Computed values

DFT-r2SCAN run on amorphous gallium-zinc oxide (1:5 Ga:Zn), Zn atom (with a share of the trapped electrons; neighbours O at 1.98, 2.04 and 2.09 Å; nearest metal Zn at 2.44 Å; 2.46 Å from the defect) at interstitial H (charge -1; as a hydroxyl; nearest metals Zn at 2.4 Å, Zn at 2.5 Å, Zn at 2.5 Å, Zn at 2.8 Å and Zn at 3.1 Å) (remark: such values missed their lab check; a learned potential made the glass; it may ionize in a larger cell; metals trap two of the electrons, and in HSE06 such forms are almost never as stable as charge +1) finished: ⁶⁷Zn NMR quadrupolar coupling parameter C_Q = -12.8 MHz, η (EFG) = 0.40
r2SCAN+rVV10 on rev-vdW-DF2 geometries run on (0001) face of bare rhenium, ordered monolayer of the amine C8H19N (R-NH2 → RNH2*, R = octyl), 5.08 molecules per nm², 1 per cell (remark: this kind of calculation missed its lab check; such changes were mostly too negative) finished: work function change upon coating = -3.21 eV
binary-encounter-Bethe (BEB) theory on Hartree-Fock orbitals with an ωB97M-V threshold run on gaseous SiCpF2, name: (cyclopentadienyl)difluorosilicon (remark: this method missed its lab check) finished: peak electron-impact total ionization cross section (TICS) = 14.7 Å²
r2SCAN+rVV10//rev-vdW-DF2 run on dissociation of adsorbed NH₃ into NH₂* and H* on Ru(10-15) carrying 0.6 p-cymene per nm², 1.69 nm² cell, cymene: p-cymene (remark: the same calculation in rev-vdW-DF2 missed its lab check on clean surfaces' barriers; the barrier may be too high, as the path starts above the reactants' lowest state; the search may have missed a lower arrangement of the layer) finished: activation energy (Ea) relative to the adsorbed reactant state = 0.91 eV, activation barrier for the back reaction starting from separately adsorbed products = 1.75 eV
PBEsol on HSE06 geometries run on Si(001) with an overlayer of SiO₂, regular Si-Si bond with added F (charge -1; 0.3 Å into the amorphous SiO2 from the interface; nearest its centre are Si at 1.3 Å, Si at 1.7 Å and F at 1.9 Å) in a stack (remark: atoms' shifts narrowly missed their lab check; one small model of the interface; the passivant doesn't stay bonded at the defect) finished: initial-state O 1s BE shift due to the defect for the atom with the higher of 2 distinct values 2.8 Å from its center = -0.35 eV, defect-induced initial-state Si 2p binding-energy shift for one atom 3.0 Å from the defect center (lower-valued of 2 site types at that distance) = -0.39 eV, initial-state Si 2p BE shift due to the defect for the atom with the higher of 2 distinct values 3.0 Å from its center = -0.22 eV, O 1s ΔBE due to the defect (initial state, single atom, r = 3.4 Å from the defect centre) = -0.38 eV, Si 2p ΔBE due to the defect (initial state, single atom, r = 3.5 Å from the defect centre) = -0.33 eV, O 1s ΔBE due to the defect (initial state, single atom, r = 3.6 Å from the defect centre) = -0.38 eV
rev-vdW-DF2 run on reaction C2H4* → 2 CH2* on Al-terminated D023-ZrAl3(110) (remark: this method missed its lab check) finished: activation energy (Ea) relative to the adsorbed reactant state = 1.67 eV, apparent activation energy relative to the gas-phase reactant = 0.64 eV
PBE0-D3(BJ) on r2SCAN+rVV10 geometries run on amorphous As2Se3, reaction Se-Se + H2O → Se-OH + H-Se of one molecule with one Se-Se bond, at one 2.36 Å bond picked for a low transition state, with the attacked Se bonded to 1 Se and 1 As, and the leaving Se to 1 Se and 1 As at an angle of 99° to the bond (remark: not checked against measurements; a learned potential made the glass) finished: pre-reaction complex (PRC) formation energy from the free gas molecule and the empty glass host = -0.19 eV
HSE06 on r2SCAN geometries run on 3C-SiC (F-43m) with Cd on 3.12% of the Si sites (1.5×10²¹ cm⁻³), periodic array of neutral dopants, at the undoped r2SCAN lattice, no spin-orbit coupling (remark: not checked against measurements; the valence band edge is ill-defined) finished: theoretical mean energy of the lowest minority-channel dopant-induced gap band relative to the valence-band maximum = 0.55 eV, theoretical lower band edge of the lowest impurity band in the minority-spin channel inside the gap, above the valence-band top = 0.48 eV, theoretical upper edge of the lowest minority-spin in-gap impurity band above the VBM = 1.17 eV, electron filling of the lowest-energy minority-spin impurity band in the bandgap = 100 %, localisation on the Cd atom of the lowest minority-spin in-gap impurity band = 22 %, projected weight on the cadmium dopant's neighbours of the lowest minority-spin impurity band in the band gap = 43 %